F-43m BP(110) on I-42d CuGaSe2(110) by r2SCAN+rVV10 with HSE06 band edges => valence offset (film less substrate) 0.222 eV, conduction offset (film less substrate) 0.808 eV
Sn on AlGaSb2(110) by r2SCAN with HSE06 band edges (remark: this method failed a lab check: a barrier's change between two contacts on one III–V crystal; this method failed a lab check: a barrier's change between two nitrides or other such compounds on Si or Ge) => electron barrier 0.458 eV, hole barrier 0.390 eV
monoclinic In2Ge2O7(010)/rhombohedral MgTiO3(0001) interface by r2SCAN+rVV10 with HSE06 band edges => valence offset (film less substrate) 0.143 eV, conduction offset (film less substrate) -1.25 eV
interface of GaAs1−xPx (x = 0.5625) with In0.125Al0.0625Ga0.8125As, coherently strained to (001)-oriented GaAs by HSE06 + spin-orbit coupling => electron barrier from the first layer into the second -0.337 eV, hole barrier from the first layer into the second -0.186 eV, calculated first layer's gap 1.71 eV, calculated second layer's gap 1.19 eV
monoclinic ZnWO4(010)/rhombohedral NaHF2(01-12) interface by r2SCAN+rVV10 with HSE06 band edges => valence offset (film less substrate) 2.24 eV, conduction offset (film less substrate) -2.83 eV
interface of InAs1−xPx (x = 0.5625) with In0.3125Al0.4375Ga0.25As, coherently strained to (001)-oriented InAs0.4375P0.5625 by HSE06 + spin-orbit coupling => electron barrier from the first layer into the second 0.340 eV, hole barrier from the first layer into the second -0.140 eV, calculated first layer's gap 0.876 eV, calculated second layer's gap 1.08 eV
trigonal ZrTe2(0001) on a cubic BaSe(100) substrate by r2SCAN+rVV10 (remark: this method failed a lab check: work of separation) => work of separation 0.388 J/m²
fcc Al(100) on a cubic LaN(100) substrate by r2SCAN+rVV10 => shortest distance across 1.89 Å, interface dipole 1.91 eV
defect chalcopyrite ZnAl2Te4(100) on an orthorhombic BaMgF4(010) substrate by r2SCAN+rVV10 => work of separation 0.140 J/m², shortest distance across 3.23 Å, interface dipole -0.0847 eV
perovskite YScO3(110)/orthorhombic FeP2(001) interface, coincidence cell 2 by r2SCAN+rVV10 with HSE06 band edges => valence offset (film less substrate) -2.85 eV, conduction offset (film less substrate) 1.84 eV
Pm-3m SrTl(110) on C2/c ZrMo2O8(001) by r2SCAN+rVV10 (remark: this method failed a lab check: work of separation) => work of separation 1.72 J/m²
I222 Ag2BaSnS4(010) on C2/m BiSe2(10-1) by r2SCAN+rVV10 with HSE06 band edges => valence offset (film less substrate) 0.370 eV, conduction offset (film less substrate) 0.746 eV
ordered Mg0.5Zn0.5S (P-4m2) by HSE06 => least vertical distance from the electrons' band to the next, near its edge, in HSE06, up to 5 eV 0.70 eV
bcc K(110) on a cubic ZnS(110) substrate by r2SCAN+rVV10 (remark: this method failed a lab check: work of separation) => work of separation 0.462 J/m²
hexagonal WN(10-10) on an orthorhombic SrZrO3(010) substrate by r2SCAN+rVV10 (remark: this method failed a lab check: work of separation) => work of separation 1.72 J/m²
cubic LaSe(100) on top of tetragonal HgCdTe2(001) [zincblende (100)] by r2SCAN+rVV10 with HSE06 band edges (remark: this method failed a lab check: a barrier's change between two metals on one substrate) => electron barrier -0.579 eV, hole barrier 1.01 eV